r2SCAN+rVV10 predicts that a free-standing (100) film of 8 cation layers cut from rock salt (Fm-3m) ZnO (2×2 cell, with 4 H2O taken up on each face per 36 Å² cell) (remark: not checked against measurements) has a surface stress component parallel to the 6.02 Å lattice vector (positive = tensile) of -0.11 N/m, a τ⊥ (surface stress normal to the 6.02 Å cell edge, tension positive) of -0.11 N/m and a shear surface stress abs(f12) (axis 1 along the 6.02 Å lattice vector) of 0.01 N/m.